DFT results

WC predicts that Sb substituting for P in Ba4P2S (space group I41/amd) (1 in 8) (remark: doubtful: it includes the strain energy of another functional's geometry) has a substitution energy E_sub of 0.39 eV.